Computed values

| compound | space group | system | theory | remark | result |
|---|---|---|---|---|---|
| monoclinic Bi2SbGaTe6 | Cm | (100) plane strained biaxially by +0.5% | rev-vdW-DF2 | doubtful | density of states within about 0.2 eV of the Fermi level 0.151 states/eV per atom |
| monoclinic MgAg2 | C2/m | - | DFT-PBEsol | - | density of states within about 0.2 eV of the Fermi level 0.269 states/eV per atom |
| tetragonal Ba4BiSb | I4mm | ε_biax = -3% in the (001) plane, all other strains zero | DFT-r2SCAN | doubtful | density of states within about 0.2 eV of the Fermi level 0.468 states/eV per atom |
| tetragonal Pb2ZrRuO6 | P4/mmm | - | revTPSS | - | density of states within about 0.2 eV of the Fermi level 0.263 states/eV per atom; spin polarisation near the Fermi level -71.76 %; largest spin moment on one atom 1.400 μB |
| orthorhombic ordered Ta0.5Nb1.5CN | Pmm2 | (001) plane strained biaxially by +1% | LAK | - | density of states within about 0.2 eV of the Fermi level 0.546 states/eV per atom |
| monoclinic NbTe2 | C2/m | -0.8% biaxial strain in the (001) plane | optB86b-vdW | - | density of states within about 0.2 eV of the Fermi level 0.409 states/eV per atom |
| V2H | C2/m | +3% biaxial strain in the (001) plane, other dimensions held | AM05 | - | density of states within about 0.2 eV of the Fermi level 0.766 states/eV per atom; mean Fermi velocity 3.179 10⁵ m/s |
| trigonal Zr3Nb3C4 | P3m1 | - | DFT-PBEsol | doubtful | density of states within about 0.2 eV of the Fermi level 0.598 states/eV per atom |
| orthorhombic ordered W0.5Mo0.5 | Cmmm | in the TaMo lattice | DFT-r2SCAN | - | density of states within about 0.2 eV of the Fermi level 0.475 states/eV per atom; mean Fermi velocity 7.899 10⁵ m/s |
| HfTaS2Te2 | - | sheet | PBEsol+SOC | - | density of states within about 0.2 eV of the Fermi level 0.519 states/eV per atom |
| rock salt CdTe | Fm-3m | (001) plane strained biaxially by -4.5% | revPBE | - | density of states within about 0.2 eV of the Fermi level 0.333 states/eV per atom; mean Fermi velocity 6.378 10⁵ m/s |
| O3-NaVS2 | R-3m | - | DFT-PBEsol | not the ground state | density of states within about 0.2 eV of the Fermi level 1.049 states/eV per atom; mean Fermi velocity 0.838 10⁵ m/s; spin polarisation near the Fermi level 99.09 %; largest spin moment on one atom 1.827 μB |
| TiWS2Se2 | P-6m2 | - | PBE+D3(BJ) | - | density of states within about 0.2 eV of the Fermi level 0.390 states/eV per atom |
| orthorhombic Cu2PtNi | Cmmm | - | DFT (LDA) | doubtful | density of states within about 0.2 eV of the Fermi level 1.149 states/eV per atom; spin polarisation near the Fermi level -35.26 % |
| AuScSTe | R3m | - | LAK | doubtful | density of states within about 0.2 eV of the Fermi level 0.029 states/eV per atom |
| tetragonal ScNi2Si2 | I4/mmm | - | WC | - | density of states within about 0.2 eV of the Fermi level 0.683 states/eV per atom |